## InGaTeS (#6)
vdW-DF2 results
volume: 33.4 Å³/atom

## SrHgO$_{2}$, thin film exposing the (11$\bar{2}$0) face, roughly 12 Å in thickness, outermost Hg sites occupied by Zn
HSE06 results
electron affinity: 1.57 eV

## Zr2SeTe2S (Cm)
rVV10 results
bulk modulus: 30 GPa

## ScPd5In2 (I4/mmm)
HSE06 results
density of states within about 0.4 eV of the Fermi level: 0.249 states/eV per atom

## Rb$_{2}$PbO$_{3}$ (#62), (100) facet, thickness t = 9.1 Å
HSE06 results
mean distance to the nearest neighbour: 2.248 Å
distance between the film's outermost nuclei: 12.56 Å
shortest distance between two atoms: 1.923 Å

## Rb$_{2}$SnBr$_{2}$Cl$_{4}$ (#139)
PBEsol results
mean electron mass: 0.41 m_e

## Ga4AlP3As2 (R3m), (11-20) surface, 5.9 Å film
HSE06 results
surface energy: 0.84 J/m2

## RhAl$_{6}$Ge$_{2}$ (#189)
PBEsol results
energy of formation: -0.29 eV/atom

## Fe$_{3}$Co$_{2}$Ni$_{7}$ (#5)
PBEsol results
volume: 10.6 Å³/atom

## ordered InAs$_{0.625}$Sb$_{0.375}$ (#6)
HSE06 results
calculated gap between filled and empty levels: 0.000 eV

## Cd5S4Te (I-4m2), (100) surface, 6.3 Å film
PBEsol results
electron affinity: 4.12 eV

## Hf3Co2Zn3 (P31m), neutral Zn vacancy, 24-atom cell
r2SCAN results
mean outward shift of the defect site's first shell of neighbours: 0.028 Å
largest shift of a host atom: 0.140 Å

## InGa$_{2}$Sb$_{3}$ (#156), Si$_{\mathrm{Sb}}$ (site 3 of 6), site fraction 1/18
HSE06 results
remark: doubtful: it includes the strain energy of another functional's geometry
substitution energy: 1.18 eV

## Ti$_{2}$SnN (#194), V$_{\mathrm{Ti}}^{×}$, pure-element reservoirs, 32-atom supercell
SevenNet-l3i5 (machine-learned potential) results
defect formation energy: 2.14 eV

## zirconium tritelluride (#11), nanosheet, 2 monolayers
SCAN+rVV10 results
density of states within about 0.2 eV of the Fermi level: 0.264 states/eV per atom

## Ta$_{2}$ZnBr$_{6}$ (#12)
rev-vdW-DF2 results
remark: doubtful: the average over energy may be far from the value at the Fermi level itself, and can even change the other way
density of states within about 0.4 eV of the Fermi level: 0.400 states/eV per atom

## HfFePtAl (#216), (110) facet, thickness t = 8.7 Å
r2SCAN results
density of states within about 0.2 eV of the Fermi level: 0.599 states/eV per atom
spin polarisation near the Fermi level: -31.60 %
largest spin moment on one atom: 2.653 μB

## Ag4Cu (C2/c)
MS-PBEl results
calculated band gap: 0.00 eV

## YInSe3 (R-3), neutral In vacancy, 30-atom cell
B1WC results
calculated widest gap near the Fermi level: 1.159 eV
calculated gap between filled and empty levels: 0.000 eV
net spin moment of the cell: 3 μB
largest spin moment on one atom: 0.289 μB

## 4H-tin disulfide (#186), Ag$_{\mathrm{Sn}}$, site fraction 1/8
r2SCAN+D3(BJ) results
substitution energy: 2.98 eV

## MnPbTeO$_{6}$ (#149), (11$\bar{2}$0) facet, thickness t = 5.1 Å
r2SCAN results
remark: not the ground state
ionization energy: 6.70 eV

## pyrite-type palladium diselenide, Ca$_{\mathrm{Pd}}$, site fraction 1/8
r2SCAN results
lattice constant a: 6.332 Å
mean distance from the doped site to its 6 nearest neighbours: 2.902 Å
change in volume per atom: 4.690 %

## CaMgCu (Pbcm), (100) surface, 5.7 Å film
HSE06 results
remark: doubtful: it includes the strain energy of another functional's geometry
surface energy: 0.65 J/m2

## ordered Hf$_{0.5}$Zr$_{0.5}$Cu$_{3}$ (#148), (11$\bar{2}$0) facet, thickness t = 11.1 Å
PBEsol results
calculated band gap: 0.00 eV